Calculated properties

According to PBEsol ΔSCF on r2SCAN+rVV10 geometries, a surface Al atom (bonded to 3 N, and to N of the adsorbate; 0.2 Å above the adsorbate-free surface's top heavy atom) beside the adsorbed product of the step SiH3(NiPr2) → SiH3* + NiPr2* on clean AlN(10-10) surface (coverage 1.08 per nm²) (remark: its lab check passed, but had no case like this; the product may have lower forms) has an Al 2p3/2 relative binding energy (substrate line set to zero) of 0.66 eV.